Simulation summary

Compound & Case & Functional & Remark & Minimum C–H bond length [Å] & Distance from C to its farthest bonded H neighbor [Å] & C–N bond length [Å] & Height above the topmost non-hydrogen atom of the adsorbate-free surface [Å] \\
\hline
bare Mo(110) & C atom (in C8H24N4Ta; bonded to 3 H and N; one of 8 alike) of reacted Ta(NMe2)5 (split into C8H24N4Ta (on Mo) and C2H6N (on Mo)), coverage 0.89 per nm² & r2SCAN+rVV10 & other products may be lower & 1.09 & 1.10 & 1.45 & 5.3 \\